monoclinic alumina (100)/cubic zinc sulfide (110) junction | r²SCAN+rVV10 | work of separation 0.33 J/m² | shortest distance across 2.36 Å | interface dipole 0.05 eV
tetragonal diplatinum silicide (101)/hexagonal scandium monotelluride (101̄0) junction | r²SCAN+rVV10 | work of separation 1.27 J/m² | shortest distance across 2.52 Å | contact potential 1.46 eV
cubic scandium trialuminide (111)/cubic TbZn (111) junction | r²SCAN+rVV10 | work of separation 2.35 J/m² | shortest distance across 2.61 Å | contact potential 0.53 eV
orthorhombic SrGd₂O₄ (101)/monoclinic germanium disulfide (001) junction | r²SCAN+rVV10 | work of separation 0.45 J/m² | shortest distance across 1.85 Å | interface dipole -0.78 eV
P-3m1 Ta2C(10-10) on Cmc21 MoP2(010) | r²SCAN+rVV10 | work of separation 5.32 J/m² | shortest distance across 2.49 Å | contact potential -0.53 eV
hexagonal holmium (0001)/cubic Mo₃Ga (111) junction | r²SCAN+rVV10 | work of separation 3.81 J/m² | shortest distance across 2.92 Å | contact potential -0.59 eV
titanium nitride (001) deposited on rutile-type silica (110) | r²SCAN+rVV10 (remark: this method failed a lab check: a work of adhesion's change between two substrates) | work of separation 1.05 J/m² | work of adhesion (at most twice the metal's surface energy) 1.05 J/m² | contact angle 114 degrees
Cr(110) on Zr-ended SrZrO3(101) (orthorhombic perovskite structure) | r²SCAN+rVV10 (remark: this method failed a lab check: a work of adhesion's change between two substrates) | work of separation 1.95 J/m² | work of adhesion (at most twice the metal's surface energy) 1.95 J/m² | contact angle 112 degrees
bismuth (0001) deposited on V-terminated vanadium diboride (0001) | r²SCAN+rVV10 | work of separation 1.72 J/m² | work of adhesion (at most twice the metal's surface energy) 0.62 J/m² | contact angle 0 degrees | spacing 2.38 Å
cubic gallium phosphide (111)B/rhombohedral indium monoselenide (0001) junction | r²SCAN+rVV10 | work of separation 0.25 J/m² | shortest distance across 3.65 Å | interface dipole 0.17 eV
orthorhombic hafnium digermanide (001)/tetragonal OsAl₂ (101) junction | r²SCAN+rVV10 (remark: this method failed a lab check: work of separation) | work of separation 2.68 J/m²
Cmcm Nb2B3(010) on P63/mmc Ti3SiC2(0001) | r²SCAN+rVV10 | work of separation 4.64 J/m² | shortest distance across 2.55 Å | contact potential -0.89 eV
cubic HoTl (110)/cubic Ca₃PN (110) junction | r²SCAN+rVV10 (remark: this method failed a lab check: work of separation) | work of separation 1.24 J/m²
hexagonal zinc (0001)/monoclinic Ta₆S (001) junction | r²SCAN+rVV10 | work of separation 3.84 J/m² | shortest distance across 2.57 Å | contact potential 0.59 eV
tetragonal BaNb₄O₆ (001)/tetragonal diplatinum silicide (100) junction | r²SCAN+rVV10 | work of separation 1.28 J/m² | shortest distance across 2.65 Å | contact potential -2.17 eV
cubic indium arsenide (110)/cubic aluminum antimonide (110) junction | r²SCAN+rVV10 | work of separation 1.51 J/m² | shortest distance across 2.46 Å | interface dipole -0.07 eV
hexagonal CoSn (101̄0)/orthorhombic Ca₃Ti₂O₇ (100) junction | r²SCAN+rVV10 (remark: this method failed a lab check: work of separation) | work of separation 1.01 J/m²
orthorhombic magnesium silicon nitride (010)/orthorhombic iron diphosphide (010) junction | r²SCAN+rVV10 | work of separation 1.96 J/m² | shortest distance across 1.69 Å | interface dipole -1.71 eV
I4/mmm Ba2HfS4(110) on R-3m YOF(01-12) | r²SCAN+rVV10 | work of separation 0.93 J/m² | shortest distance across 1.91 Å | interface dipole 1.73 eV
P63/mmc Ti2GaN(0001) on Pnma YScO3(100) | r²SCAN+rVV10 (remark: this method failed a lab check: work of separation) | work of separation 2.35 J/m²
potassium (110) deposited on tungsten monoboride (110) | r²SCAN+rVV10 | work of separation 1.19 J/m² | work of adhesion (at most twice the metal's surface energy) 0.26 J/m² | contact angle 0 degrees | spacing 2.50 Å
tin (100) deposited on Ta-terminated tungsten carbide-type tantalum nitride (0001) | r²SCAN+rVV10 | work of separation 3.46 J/m² | work of adhesion (at most twice the metal's surface energy) 1.19 J/m² | contact angle 0 degrees | spacing 2.40 Å
hexagonal Pt₂B (0001)/tungsten (111) [Im3̄m] junction | r²SCAN+rVV10 | work of separation 4.41 J/m² | shortest distance across 2.53 Å | contact potential 1.17 eV
tetragonal calcium hydride bromide (001)/orthorhombic germanium monosulfide (001) junction | r²SCAN+rVV10 | work of separation 0.12 J/m² | shortest distance across 3.55 Å | interface dipole -0.03 eV